With rev-vdW-DF2, we obtain for an ordered monolayer of the alkene C13H24 (Si-H* + R-CH=CH2 → Si-CH2CH2R*, R = undec-10-enyl) on Si(111), with one H on each top Si atom (5.21 molecules per nm², 2 per cell) (remark: this kind of calculation missed its lab check) an adlayer thickness from the outermost atom of the uncoated surface to that of the adsorbates, disregarding hydrogen of 16.9 Å.

With rev-vdW-DF2, we obtain for an ordered monolayer of the carboxylic acid C7H6O2 (R-COOH → RCOO* + ½ H2, R = phenyl) on unmodified iridium (111) (3.93 molecules per nm², 2 per cell) (remark: this kind of calculation missed its lab check) an adlayer thickness from the outermost atom of the uncoated surface to that of the adsorbates, disregarding hydrogen of 6.7 Å.

Calculations on an ordered monolayer of the thiol C6H6S (R-SH → RS* + H*, R = phenyl, H* on a surface anion) on bare β-Ga2O3(010) (4.37 molecules per nm², 3 per cell) with rev-vdW-DF2 (remark: this kind of calculation missed its lab check) yield an adlayer thickness from the outermost atom of the uncoated surface to that of the adsorbates, disregarding hydrogen of 5.3 Å.

Calculations on an ordered monolayer of the aminosilane C14H16F17NSi (O-H* + R-SiMe2(NMe2) → O-SiMe2R* + HNMe2, R = 1H,1H,2H,2H-perfluorodecyl) on hydroxylated alpha-phase Al$_2$O$_3$ (1-102) carrying terminal OH at 4.1 nm⁻² and bridging OH at 4.1 nm⁻² (2.05 molecules per nm², 1 per cell) with rev-vdW-DF2 (remark: this kind of calculation missed its lab check) yield an adlayer thickness from the outermost atom of the uncoated surface to that of the adsorbates, disregarding hydrogen of 10.3 Å.

With rev-vdW-DF2, we obtain for an ordered monolayer of the thiol C2H6S (R-SH → RS* + ½ H2, R = ethyl) on unmodified aluminum (111) (4.84 molecules per nm², 1 per cell) (remark: this kind of calculation missed its lab check) an adlayer thickness from the outermost atom of the uncoated surface to that of the adsorbates, disregarding hydrogen of 4.3 Å.

With rev-vdW-DF2, we obtain for an ordered monolayer of the phosphonic acid C10H6F17O3P (R-PO(OH)2 → RPO3* + H2, R = 1H,1H,2H,2H-perfluorodecyl) on unmodified cobalt (0001) (3.17 molecules per nm², 1 per cell) (remark: this kind of calculation missed its lab check) an adlayer thickness from the outermost atom of the uncoated surface to that of the adsorbates, disregarding hydrogen of 13.5 Å.

With rev-vdW-DF2, we obtain for an ordered monolayer of the amine C6H7N (R-NH2 → RNH2*, R = phenyl) on unmodified titanium (0001) (3.85 molecules per nm², 2 per cell) (remark: this kind of calculation missed its lab check; r2SCAN+rVV10's magnetism here may be an artefact; not every molecule is bonded to the surface; a ring has leant over, and binds through its carbons; without spin, though the layer may be magnetic) an adlayer thickness from the outermost atom of the uncoated surface to that of the adsorbates, disregarding hydrogen of 3.7 Å.

Calculations on an ordered monolayer of the amine C6H7N (R-NH2 → RNH2*, R = phenyl) on bare CoSi2(111), ending in a Si-Co-Si trilayer (3.28 molecules per nm², 2 per cell) with rev-vdW-DF2 (remark: this kind of calculation missed its lab check; not every molecule is bonded to the surface) yield an adlayer thickness from the outermost atom of the uncoated surface to that of the adsorbates, disregarding hydrogen of 5.2 Å.

Calculations on an ordered monolayer of the amine C18H39N (R-NH2 → RNH2*, R = octadecyl) on clean ZrN(100) surface (3.82 molecules per nm², 2 per cell) with rev-vdW-DF2 (remark: this kind of calculation missed its lab check) yield an adlayer thickness from the outermost atom of the uncoated surface to that of the adsorbates, disregarding hydrogen of 17.3 Å.

Calculations on an ordered monolayer of the sulfonic acid C6H6O3S (R-SO3H → RSO3* + ½ H2, R = phenyl) on unmodified rhodium (111) (4.6 molecules per nm², 2 per cell) with rev-vdW-DF2 (remark: this kind of calculation missed its lab check) yield an adlayer thickness from the outermost atom of the uncoated surface to that of the adsorbates, disregarding hydrogen of 7.1 Å.

With rev-vdW-DF2, we obtain for an ordered monolayer of the silanetriol C6H8O3Si (O-H* + R-Si(OH)3 → O-Si(OH)2R* + H2O, R = phenyl) on 4H-SiC (0001) bearing a single OH on each uppermost Si atom (3.49 molecules per nm², 2 per cell) (remark: this kind of calculation missed its lab check; on the hexagonally stacked one of this polytype's two terraces; the silanes aren't cross-linked) an adlayer thickness from the outermost atom of the uncoated surface to that of the adsorbates, disregarding hydrogen of 5.2 Å.